{"formula": "MnCdV2O7", "sg": "C2", "xc": "hybrid DFT (HSE06)", "remark": "not the ground state; doubtful: it includes the strain energy of another functional's geometry", "energy of mixing from Mn2V2O7 and Cd2V2O7 in the C2/m structure [meV/atom]": 16.47}